Crystal  Symmetry  Case  Functional  Result
PdAu2In6  C2/c  -  PET-OMat-S (machine-learned potential)  E_form -0.32 eV per atom
SeF6  Im-3m, No. 229  at 6 GPa  G0W0+BSE  binding energy E_bind of the lowest momentum-direct exciton 3.669 eV; E_opt (first bright exciton) 8.373 eV; BSE refractive index at 589 nm 1.407
NaScS2  P63/mmc, No. 194  -  r2SCAN  atomic volume 20.3 Å³/atom
ScNi2Cd  Fm-3m  -  HSE06  average DOS within approximately ±0.2 eV of the Fermi level 0.493 states/eV per atom; average Fermi velocity 6.842 10⁵ m/s